First-principles data

crystal, space group, method, result
La3ScSe6, Cmc21, r2SCAN+rVV10 shifted to the HSE06 gap, "refractive index along the a axis at 589 nm 2.76; real part of the refractive index for E ∥ b at 589 nm 2.69; n (E ∥ c, λ = 589 nm) 2.76"
Cs3BeBr5 (cesium beryllium bromide), "I4/mcm, tetragonal", r2SCAN+rVV10, B/G 1.71; longitudinal wave speed c_L 2.58 km/s; transverse sound velocity 1.48 km/s; Debye velocity 1.64 km/s; Debye temperature 148 K; lower limit of lattice thermal conductivity 0.28 W/mK
Na2IrH2F8, C2/m, DFT (r2SCAN), average net Bader charge per Na atom 0.92 e; average net Bader charge per Ir atom 2.17 e; average net Bader charge per H atom 0.76 e; average net Bader charge per F atom -0.69 e
SrRh2Zn3, Cmcm, DFT (r2SCAN), real permittivity ε′ at 633 nm -4.0; ε″(633 nm) 14
CsPb2AlCl8 (cesium lead aluminum chloride), "P-1, triclinic", r2SCAN+rVV10, average volume of cesium atoms by Bader partitioning 37.1 Å3; average volume of lead atoms by Bader partitioning 24.2 Å3; average volume of aluminum atoms by Bader partitioning 4.2 Å3; average volume of chlorine atoms by Bader partitioning 31.3 Å3
LaPdBi intermetallic, "P6_3mc, hexagonal", r2SCAN+rVV10, abs(C_Q) for Pd 61.7 MHz; frequency of the uppermost Pd NQR line 18.5 MHz; electric field gradient (EFG) V_zz at bismuth nuclei 3.31 ×10²¹ V/m²; EFG asymmetry parameter η at the Bi site 0.00; abs(C_Q) for Bi 33.7 MHz; frequency of the uppermost Bi NQR line 5.62 MHz
CrPaZrO6 (chromium protactinium zirconium oxide), "P-31c, trigonal", r2SCAN+U, hull distance 299 meV atom⁻¹; theoretical density 6.98 g/cm^3; formation energy per atom including spin-orbit coupling -3.196 eV/atom
PaNi2H6 (protactinium nickel hydride), "P6/mmm, hexagonal", DFT (r2SCAN), partial DOS of Pa 6d states at E_F per eV and Pa atom 0.16; partial DOS of Pa 5f states at E_F per eV and Pa atom 1.21; partial DOS of Ni 3d states at E_F per eV and Ni atom 0.23; partial DOS of H 1s states at E_F per eV and H atom 0.017
NaLiBaSn intermetallic, "F-43m, cubic", DFT (r2SCAN), partial DOS of Ba 5d states at E_F per eV and Ba atom 0.17; partial DOS of Sn 5s states at E_F per eV and Sn atom 0.00; partial DOS of Sn 5p states at E_F per eV and Sn atom 0.094
C14H6CoKN2O8, I41/a, r2SCAN+rVV10, dE_g/dP 5.2 meV/GPa; calculated derivative of the band gap with respect to ln V -0.12 eV; calculated derivative of the smallest direct gap with respect to ln V -0.12 eV; bulk modulus under hydrostatic loading 23.2 GPa
MgGa4S7, Pmn21, DFT (r2SCAN), heat of formation -0.89 eV/atom
MgAg3Sn intermetallic, "Cmcm, orthorhombic", DFT (r2SCAN), shortest Ag–Ag bond length 2.88 Å; nearest-neighbour bond length d(Mg–Ag) 2.92 Å; nearest-neighbour bond length d(Ag–Sn) 2.96 Å